DFT results

amorphous SiO2 with 4.1 OH per nm², etch step (*O)2SiF2 + CH3F(g) → (*O)SiF3 + *OCH3 (CH3F breaking the Si-O back bond; once the site has reacted with 1 HF), at the Si that starts bonded to F at 1.57, F at 1.58, O at 1.60 and O at 1.61 Å, whose 1.61 Å bond breaks, 1.45 nm² cell; RPBE//r2SCAN+rVV10 (remark: not checked against measurements; one patch of a glass that a learned potential made; one site of one small amorphous model; the surface is metastable, as it has a lower form); adsorption energy before reaction (negative if bound) 0.06 eV; reaction energy (from the separated reactants to the product) -0.11 eV; reaction energy (from the separated reactants to the product, at the best site found) -0.12 eV
Si(100)-(2×1) passivated with one H per dimer atom (two per dimer), etch step (*Ge)2(*SiH)SiH + HCl(g) → (*Ge)(*SiH)SiHCl + *GeH (HCl breaking the Si-Ge back bond; Ge in place of two of the site's Si neighbours), 1.18 nm² cell; rev-vdW-DF2//r2SCAN+rVV10 (remark: not checked against measurements); adsorption energy before reaction (negative if bound) -0.17 eV; reaction energy (from the separated reactants to the product) -0.09 eV